Calculated properties

1. cubic W (space group Im-3m, cubic), tellurium on a lattice site: r2SCAN + defect scattering theory (remark: spin-orbit coupling would change it) dilute-limit defect resistivity per at.% 8.87 μΩ cm per at.%
2. tetragonal WSi2 (space group I4/mmm, tetragonal), off-center F_W: LAK + defect scattering theory (remark: not checked against measurements; only the initial slope, as a whole at.% may add far less; spin-orbit coupling would change it) average residual resistivity per at.% over crystal directions, dilute limit 61.1 μΩ cm per at.%
3. orthorhombic TiSi2 (space group Fddd, orthorhombic), aluminum dopant on a silicon site, with a the shortest axis and c the longest: r2SCAN + defect scattering theory (remark: not checked against measurements) average residual resistivity per at.% over crystal directions, dilute limit 2.77 μΩ cm per at.%, residual resistivity increase per at.% of defects along [100], dilute limit 2.66 μΩ cm per at.%, b-axis residual resistivity per atomic percent in the dilute limit 2.96 μΩ cm per at.%, out-of-plane (c-axis) residual resistivity per at.%, dilute limit 2.68 μΩ cm per at.%
4. cubic CoSi2 (space group Fm-3m, cubic), off-center F_Co: LAK + defect scattering theory (remark: not checked against measurements) dilute-limit defect resistivity per at.% 22.2 μΩ cm per at.%
5. tetragonal Al2Cu (space group I4/mcm, tetragonal), palladium dopant on an aluminum site: LAK + defect scattering theory (remark: not checked against measurements) average residual resistivity per at.% over crystal directions, dilute limit 7.42 μΩ cm per at.%
6. Al4Ca (space group I4/mmm), off-center C on Al's site, the 4e Al site: LAK + defect scattering theory (remark: not checked against measurements; a host atom left its site as it relaxed; may depend on the cell's size) average residual resistivity per at.% over crystal directions, dilute limit 61.7 μΩ cm per at.%
7. cubic Ir (space group Fm-3m, cubic), bismuth on a lattice site: r2SCAN + defect scattering theory dilute-limit defect resistivity per at.% 4.60 μΩ cm per at.%
8. AuAl2 (space group Fm-3m), Al vacancy: PBEsol + defect scattering theory (remark: not checked against measurements; spin-orbit coupling would change it) dilute-limit defect resistivity per at.% 9.60 μΩ cm per at.%